Simulation summary

compound; symmetry; system; theory; result
Ta4ZrNbW2Co4; Amm2; +1.5% biaxial strain in the (001) plane; PET-OMAD-S (machine-learned potential); wavenumber of the lowest-lying optical phonon at the Brillouin zone centre (negative if imaginary) 79.49 cm⁻¹
InHCl; No. 139; -; GGA-PBEsol; wavenumber of the lowest-lying optical phonon at the Brillouin zone centre (negative if imaginary) 31.65 cm⁻¹
TiHfPb2O6; No. 44; -; GGA-PBEsol; "wavenumber of the lowest-lying optical phonon at the Brillouin zone centre (negative if imaginary) 25.44 cm⁻¹; mean electronic dielectric constant ε∞ 6.710; orientationally averaged refractive index in the long-wavelength limit 2.590"
ZnCN2; I-42d; at 2 GPa; MACE-MPA-0 (machine-learned potential); wavenumber of the lowest-lying optical phonon at the Brillouin zone centre (negative if imaginary) 54.32 cm⁻¹
Mg2Ca2Sr2AsP3; No. 8; shear strain of +1.5% between the [001] and [010] directions; HSE06; wavenumber of the lowest-lying optical phonon at the Brillouin zone centre (negative if imaginary) 84.31 cm⁻¹
AgTi2; No. 139; ε = -1.5% along [001], all other strain components zero; HSE12s; wavenumber of the lowest-lying optical phonon at the Brillouin zone centre (negative if imaginary) 134.9 cm⁻¹
MoHfS3Te; No. 156; -; rVV10; wavenumber of the lowest-lying optical phonon at the Brillouin zone centre (negative if imaginary) 20.48 cm⁻¹
YAl3; No. 221; with the lattice vectors of Mg3Y; rev-vdW-DF2; wavenumber of the lowest-lying optical phonon at the Brillouin zone centre (negative if imaginary) 69.19 cm⁻¹
WRb3O3F3; No. 146; -; GGA-PBEsol; "wavenumber of the lowest-lying optical phonon at the Brillouin zone centre (negative if imaginary) 57.69 cm⁻¹; mean electronic dielectric constant ε∞ 2.538; orientationally averaged refractive index in the long-wavelength limit 1.593; signed birefringence (nε − nω) -0.065"
ordered GaP0.4As0.6; No. 44; -; GGA-PBEsol; wavenumber of the lowest-lying optical phonon at the Brillouin zone centre (negative if imaginary) 65.81 cm⁻¹
ordered In0.6Al0.4P; No. 119; -; r²SCAN; "wavenumber of the lowest-lying optical phonon at the Brillouin zone centre (negative if imaginary) 58.90 cm⁻¹; mean electronic dielectric constant ε∞ 8.593; orientationally averaged refractive index in the long-wavelength limit 2.931"
Al3RhRu2; No. 65; -; SevenNet-l3i5 (machine-learned potential); wavenumber of the lowest-lying optical phonon at the Brillouin zone centre (negative if imaginary) 93.73 cm⁻¹
B7N5P2; I-4m2; at 10 GPa; GGA-PBEsol; "wavenumber of the lowest-lying optical phonon at the Brillouin zone centre (negative if imaginary) 215.0 cm⁻¹; average lattice thermal conductivity at room temperature 233.8 W/(m K); lattice thermal conductivity κ⊥ (normal to c) at room temperature 283.7 W/(m K); κl,avg (300 K, no isotope scattering) 264.9 W/(m K)"
YLaCN2O2; No. 156; P = 15 GPa; HSE06; wavenumber of the lowest-lying optical phonon at the Brillouin zone centre (negative if imaginary) 102.0 cm⁻¹
Cu2Pt; No. 225; with the lattice vectors of PtAl2; MACE-MPA-0 (machine-learned potential); wavenumber of the lowest-lying optical phonon at the Brillouin zone centre (negative if imaginary) 127.1 cm⁻¹
hexagonal WSi2; P6222; +2% biaxial strain in the (10-10) plane; r²SCAN; wavenumber of the lowest-lying optical phonon at the Brillouin zone centre (negative if imaginary) 147.9 cm⁻¹